## Al1 Hf1 Mn1 (#74)
DFT (r2SCAN) results
DOS at the Fermi level (SOC included): 0.73 per eV per atom
atomization energy per atom with SOC: 4.67 eV atom⁻¹

## Au1 Ni8 (#139)
DFT (r2SCAN) results
DOS at the Fermi level (SOC included): 1.28 per eV per atom

## P2 Pd7 Sn2 Sr1 (#12)
DFT (r2SCAN) results
DOS at the Fermi level (SOC included): 0.40 per eV per atom

## Ir1 Mg1 Sc1 Zr1 (#216)
DFT (r2SCAN) results
DOS at the Fermi level (SOC included): 0.18 per eV per atom
atomization energy per atom with SOC: 4.96 eV atom⁻¹